DFT results

1. NbMoCSi in P3m1, P3m1 order with 57% unlike pairs: rSCAN density of states N(E) averaged over approximately EF ± 0.4 eV 0.552 states/eV per atom
2. Hf8C5 in R-3m: rev-vdW-DF2 (remark: doubtful: the average over energy may be far from the value at the Fermi level itself, and can even change the other way) density of states N(E) averaged over approximately EF ± 0.4 eV 0.397 states/eV per atom
3. MnFeCoNi in Pmm2: GGA-PBEsol density of states N(E) averaged over approximately EF ± 0.4 eV 1.257 states/eV per atom, largest atomic spin magnetic moment 2.328 μB
4. gamma′-Fe4C, magnetic ordering: ferromagnetic: LDA density of states N(E) averaged over approximately EF ± 0.4 eV 1.091 states/eV per atom, spin polarization near EF -37.14 %, largest atomic spin magnetic moment 2.980 μB
5. HfV2H4 in I4_1/a, ε_biax = -1.5% in the (001) plane, all other strains zero: GGA-PBE density of states N(E) averaged over approximately EF ± 0.4 eV 0.476 states/eV per atom, elastic strain energy 4.805 meV per atom, ⟨σ∥⟩ (tension positive) -6.080 GPa
6. MoWO5 in Pmc2_1: r²SCAN density of states N(E) averaged over approximately EF ± 0.4 eV 0.337 states/eV per atom
7. tetragonal SnO: LDA density of states N(E) averaged over approximately EF ± 0.4 eV 0.055 states/eV per atom, relative energy per atom vs. the Cmce (form 1) polymorph -139.2 meV per atom
8. Fe3CoNi8 in Pmmm: GGA-PBE density of states N(E) averaged over approximately EF ± 0.4 eV 0.815 states/eV per atom, spin polarization near EF -55.21 %, largest atomic spin magnetic moment 2.817 μB
9. Ti2CN in P3m1: r²SCAN density of states N(E) averaged over approximately EF ± 0.4 eV 0.295 states/eV per atom, energy relative to the ordered P-3m1 structure -12.09 meV per atom
10. WMoPt3Al7 in P312: GGA-PBE density of states N(E) averaged over approximately EF ± 0.4 eV 0.443 states/eV per atom
11. TaMoPt4Si6 in Pm, uniaxially strained by -1.6% along [001]: GGA-PBE density of states N(E) averaged over approximately EF ± 0.4 eV 0.223 states/eV per atom, elastic strain energy 3.088 meV per atom, σ (uniaxial, tension positive) -4.046 GPa
12. MoC in P3m1: r²SCAN density of states N(E) averaged over approximately EF ± 0.4 eV 0.429 states/eV per atom
13. Sn3Sb4 in I-43d, at 3 GPa: r²SCAN density of states N(E) averaged over approximately EF ± 0.4 eV 0.542 states/eV per atom
14. NbPBr in P-6m2, biaxial ε∥ = -0.5%, (0001) plane: LDA density of states N(E) averaged over approximately EF ± 0.4 eV 0.678 states/eV per atom
15. NbWMo2S8 in Pmm2, sheared by +1.5% between the [100] and [001] axes: r2SCAN+rVV10 density of states N(E) averaged over approximately EF ± 0.4 eV 0.269 states/eV per atom
16. Sr3Co2S5Cl2 in I4/mmm: LDA (remark: doubtful) density of states N(E) averaged over approximately EF ± 0.4 eV 0.574 states/eV per atom